First-principles data

## α-cristobalite SiO2(101) with 4.9 single silanols per nm², band of the O-H stretch of weakly hydrogen-bonded OH bonded to Si (the lower in wavenumber of 2 such; 2 modes per cell) at the reacting site before the step O-H* + SiMe3Cl → O-SiMe2Cl* + CH4, 1.6 nm² cell
DFT-PBEsol results
remark: not checked against measurements
infrared intensity (per cell, field normal to the surface): 30 km/mol